DFT results

## C<sub>16</sub>H<sub>6</sub>F<sub>4</sub>N<sub>2</sub>O<sub>2</sub> [P2<sub>1</sub>/c], under an applied pressure of 6 GPa
rVV10 results
remark: doubtful: two programs disagree under rVV10
electron band mass: 3.94 m₀

## LiPrS<sub>2</sub> [R-3m]
TM results
remark: doubtful: the cells may be in different spin or electronic states, so their differences needn't come from the stated change
density of states N(E) averaged over approximately E<sub>F</sub> ± 0.2 eV: 1.341 states/eV per atom
⟨v<sub>F</sub>⟩: 0.730 10⁵ m/s

## triclinic C₁₂H₁₂Br₂Cl₂AuN₂ [#2], +1.2% uniaxial deformation along [100]
r2SCAN+D3(BJ) results
density of states N(E) averaged over approximately E<sub>F</sub> ± 0.4 eV: 0.091 states/eV per atom

## wolframite InTaO4 [P2/c]
HSE06 results
calculated electronic band gap: 5.26 eV

## Co<sub>2</sub>VSi<sub>2</sub> [I4/mmm], same cell size and shape as Co<sub>2</sub>ZrSi<sub>2</sub>
r²SCAN results
second-order elastic constant C<sub>13</sub>: 109.2 GPa
second-order elastic constant C<sub>33</sub>: 235.2 GPa
second-order elastic constant C<sub>44</sub>: 55.64 GPa
largest local magnetic moment (spin contribution): 2.080 μ_B
Hill-averaged Poisson ratio: 0.307
polycrystalline longitudinal sound velocity: 6.098 km/s

## CaRh<sub>3</sub>Ga<sub>2</sub> [P6/mmm]
HSE06 results
remark: without LO-TO splitting
highest optical phonon frequency at Γ: 288 cm⁻¹

## Co<sub>5</sub>In<sub>2</sub>Ni [R3m], (10-10) biaxial strain, ε = +2%
PBEsol+DMFT results
largest persistent d-electron local moment in the paramagnet: 1.232 μ_B
maximum instantaneous local moment of a d shell: 1.762 μ_B
effective mass enhancement: 2.912

## LiSc<sub>2</sub>BiO<sub>6</sub> [R3], ordered, space group R3, 12% unlike pairs
LDA results
remark: doubtful: it includes the strain energy of another functional's geometry
energy difference ΔE with respect to the R3 arrangement having 100% dissimilar-atom pairs: 60.74 meV atom⁻¹

## Fe<sub>12</sub>Mn<sub>3</sub>Ni [Pm-3m]
PET-OMat-S (machine-learned potential) results
remark: without LO-TO splitting
highest optical phonon frequency at Γ: 311 cm⁻¹

## NiAu<sub>2</sub> [Cmcm]
r²SCAN results
remark: doubtful
density of states N(E) averaged over approximately E<sub>F</sub> ± 0.4 eV: 1.090 states/eV per atom

## Zr2NiPt [Pmc21]
PBEsol results
density of states N(E) averaged over approximately E<sub>F</sub> ± 0.2 eV: 0.805 states/eV per atom

## cubic tantalum carbide, under uniaxial strain of -0.8% in the [110] direction
MACE-MPA-0 (machine-learned potential) results
strain energy: 1.144 meV atom⁻¹
uniaxial stress (+ tensile, − compressive): -4.124 GPa